compound; symmetry; system; functional; remark; result
HfZrO4; Pc, No. 7; defect pair of nitrogen at the oxygen position and tungsten at the hafnium position, polar orthorhombic phase, Hf and Zr in alternate (001) planes, charge +3, at a 3-fold site of O, C1 symmetry, local vibrational mode: the highest of 2, mainly a stretch of W-N; HSE06 at r2SCAN's lattice; "its lab check passed, but had no case like this; the structure may be metastable in r2SCAN"; harmonic frequency 948 1/cm
interstitial O in a non-crystalline In-Ga-Zn mixed oxide (In:Ga:Zn = 5:1:3 by moles of metal); -; at a site where it rests at charge 0 as a peroxide ion, with O bonded to Zn at 2.03 Å, In at 2.18 Å, In at 2.65 Å, and O bonded to In at 2.10 Å, In at 2.16 Å, Fermi level at the conduction band minimum, against ½O2; DFT-r2SCAN; "a learned potential made the glass; not checked against measurements, and a related check on crystals missed; one site in one model"; E_form, charge state -2 -0.19 eV
H at a subsurface interstitial site of Pd(111); -; the most weakly bound atom of an adsorbed layer of 15.1 H atoms/nm² (9 per cell), with the others left on the surface, most stable site up to 2.15 Å deep; RPBE on rescaled rev-vdW-DF2 geometries; the same calculation in rev-vdW-DF2 missed its lab check on pure metals; energy difference ΔE with respect to H at the surface adsorption site 0.30 eV
β-Si3N4; P63/m, No. 176; defect pair of carbon at the nitrogen position and a nitrogen vacancy, on the N site with 3 Si neighbours at a mean 1.73 Å and the N site with 3 Si neighbours at a mean 1.74 Å, net spin 1 μB at charge -1 and 0 μB at charge -2, in a metastable form at charge -2; DFT-HSE06; the pair isn't bound at some charges; "mass-weighted lattice relaxation ΔQ between the -1 and -2 charge states 2.36 amu^½ Å; maximum ionic displacement between the -1 and -2 charge states 0.31 angstrom"
amorphous gallium zinc oxide with an atomic Ga:Zn ratio of 2:1; -; O atom (bonded to 3 Ga at 1.84 to 1.91 Å), defect-free, quenched sample 3; r2SCAN with semicore states; "such values missed their lab check; a learned potential made the glass"; ¹⁷O C_Q 4.84 MHz
polar o-Hf0.5Zr0.5O2 with 6.25% of the cations replaced by Mg and 3.12% of the O sites left vacant as compensation; -; (001) film at 0% biaxial strain, one quasi-random Hf15Zr15Mg2O62 cell, lowest unconstrained path found for polarization reversal in 32 formula units; HSE06 on r2SCAN+rVV10 geometries; not checked against measurements; ferroelectric switching barrier 29.3 meV per formula unit
polar orthorhombic HfO2; Pca21, No. 29; defect pair of tantalum at the hafnium position and an interstitial hydrogen atom, charge -1, C1 symmetry, local vibrational mode: the highest of 3, mainly a stretch of Ta-H; RPBE at r2SCAN's lattice; -; harmonic frequency 1648 1/cm
hydroxylated alpha-Al2O3 (0001) surface with 15.3 bridging OH groups per square nanometre; -; "reaction O-AlMe(OiPr)* + H2O2 → O-Al(OMe)(OiPr)* + H2O (oxidant's insertion; following O-H* + AlMe2(OiPr) → O-AlMe(OiPr)* + CH4; the grafted Al is bonded to one O and one OH of the surface), 1.37 nm² cell"; transition-state theory on rev-vdW-DF2//r2SCAN+rVV10; not checked against measurements; "common logarithm of the barrier-crossing frequency per free site, in s⁻¹, from the gas at 1 Torr and 400 °C 4.6; log10 of the surface reaction rate constant in s⁻¹, starting from the adsorbed state, at 100 °C 6.8; log10 of the surface reaction rate constant in s⁻¹, starting from the adsorbed state, at 200 °C 8.0; log10 of the surface reaction rate constant in s⁻¹, starting from the adsorbed state, at 300 °C 8.8; log10 of the surface reaction rate constant in s⁻¹, starting from the adsorbed state, at 400 °C 9.4"
clean GaN(10-10) slab; -; band of the symmetric C-H stretch of CH3 bonded to N (8 modes per cell) at the reacting site after the step Hf(NMe2)4 → Hf(NMe2)3* + NMe2*, 1.0 nm² cell; rev-vdW-DF2; the product may have lower forms; intensity-weighted average harmonic wavenumber 2867 1/cm
monoclinic ZrO2; P21/c, No. 14; defect pair of nitrogen at the oxygen position and yttrium at the zirconium position, charge +1, spin 1/2, on the O site with 3 Zr at a mean 2.09 Å, about C1 symmetry, nucleus: Zr with 7 O at 2.04 to 2.30 Å, 3.14 Å from the atom with the most spin; DFT-HSE06; "the isotropic part is numerically unsure by about 3 MHz; the isotropic part lacks core polarization"; isotropic ⁹¹Zr HFCC -16.3 MHz
interstitial H in amorphous In2O3 (in cells of 150 atoms); -; -; HSE06 (relaxed in HSE06); "a learned potential made the glass; not checked against measurements; leaves out levels buried in the valence band; some of its traps are shallow in r2SCAN, and may ionise in a larger cell"; standard deviation over sites of the occupied Kohn-Sham defect level, charge -1, hydroxyl beside two trapped electrons 0.22 eV
O vacancy with 2 added F atoms near the amorphous HfO2/amorphous SiO2 interface; -; 0.8 Å into the amorphous SiO2 from interface 1; HISS; "one site in one model; a nearby site is lower; a lower state of another sort isn't counted; not checked against measurements"; binding energy against dissociation into 2 free F atoms (positive = bound), at EF = EV of amorphous HfO2 4.11 eV
Ge-H scission in the germanium cluster model Ge(GeH3)3-H by H2O, assisted by H3PO4, in water; -; 3 further explicit waters, etchant at 1 mol/L, direct path with no adduct; ωB97M-V/C-PCM//B3LYP-D4; this method missed its lab check; "complexation free energy at 25 °C (reactant complex minus separated reactants) 45.6 kJ/mol; Gibbs free energy of activation for Ge–O bond formation, Ge–H bond cleavage and 3 H transfers at 25 °C relative to the separated reactants 174.3 kJ/mol; ΔGPC relative to isolated reactants (T = 25 °C) 48.6 kJ/mol"
a-In–Ga–Zn–O with cation ratio In:Ga:Zn = 2:1:2; -; "O atom (bonded to 2 In and 1 Zn; 3.59 Å from the defect) at interstitial H (charge -1; as H on metal; nearest metals Zn at 1.7 Å, Zn at 1.8 Å, In at 3.0 Å, Ga at 3.0 Å and In at 3.2 Å)"; DFT-r2SCAN; "such values missed their lab check; a learned potential made the glass; usually not the lowest form at this charge"; "¹⁷O C_Q 5.78 MHz; asymmetry ηQ of the quadrupole coupling tensor 0.86"
As dangling-bond defect (two Ga back bonds) in the near-interface region of the Al2O3/GaAs(001) stack with As-terminated GaAs; -; 0.7 Å into the GaAs from interface 1, the upper As-terminated (001) face of GaAs against Al2O3, total charge 0, reaction: As-H → H in one of that atom's back bonds; RPBE + transition-state theory with a kT/h prefactor; "one path at one site in one model; the bonds that change differ from those named; not checked against measurements"; "log10 of the ZPE-corrected forward rate constant in s⁻¹ at 125 °C -8.4; log10 of the ZPE-corrected forward rate constant in s⁻¹ at 400 °C 0.5"
splitting of Ti(OH)F2-OTi(OH)3 (TiO2 model cluster) at the Ti–O bond by H2O2 (its O–O bond remaining unbroken) under aqueous conditions; -; 3 further explicit waters, etchant at 1 mol/L, a path on which the metal first binds the new group; LC-ωPBE-D3(BJ)/SMD//B3LYP-D4; "this method missed its lab check; the change with temperature is unreliable; the metal has fewer neighbors than in many solids, so may react far more easily than its film; the metal may hold too few waters; ωB97M-V's barriers on metals are below measured ones; forms with a further bridge, which can be much lower, were left out"; log10 of the Eyring rate constant per bond (s⁻¹) at 80 °C and 1 M etchant 7.4